Computed values

GGA-PBEsol run on orthorhombic Na2CsH3 in Immm finished: static dielectric constant = 10
r²SCAN run on tetragonal GaScBaTe4 in P-42m, on the lattice of BaAlGaTe4 finished: static dielectric constant = 10